crystal & space group & measured & theory & result \\
\hline
O5 Ta2 & Cm, No. 8 & O5 Ta2 (orthorhombic): band gap 4.1 eV & HSE06 & computed electronic band gap 3.86 eV \\
Mg1 O4 Sn1 Zn1 & P4$_{1}$22, No. 91 & - & r2SCAN & B$_{0}$ 156 GPa \\
Ag3 F7 Hf1 & Cm, No. 8 & - & r²SCAN+rVV10 & formation energy from the elements -2.51 eV per atom \\
KPbBiTeO6 & P21 & - & r²SCANh & computed electronic band gap 2.94 eV \\
F6 Ga1 K1 Na1 Tl1 & P4$_{2}$/mmc, No. 131 & - & r2SCAN & rigidity modulus 26 GPa; E-modulus 68 GPa \\
CoWTe4 & Pmn21 & - & r2SCAN & rigidity modulus 16 GPa; E-modulus 41 GPa \\
Ag3 Ge2 Hg2 Na1 S8 & P$\bar{4}$, No. 81 & - & r2SCAN & high-frequency dielectric constant ε$_{∞}$ (r2SCAN) 6.69 \\
Cs2 Si2 Te6 Ti1 & C2/m, No. 12 & - & r²SCAN+rVV10 & ρ$_{calc}$ 4.69 g cm⁻³; E$_{compound}$ − E$_{competing}$ phases 16 meV atom⁻¹; E$_{coh}$ per atom 3.51 eV per atom \\
CsAlF4 & I41/a & - & r2SCAN & B$_{0}$ 19 GPa \\
ordered GeSe$_{0.875}$S$_{0.125}$ & Cc, No. 9 & - & optB86b-vdW & energy of exfoliation 28.5 meV/Å² \\
Mg7 Pt9 & P4/mmm, No. 123 & - & r2SCAN & cell volume per atom 15.4 Å^3/atom \\
Al2 Ca3 O12 Te2 & P1, No. 1 & - & r2SCAN & computed electronic band gap 3.11 eV \\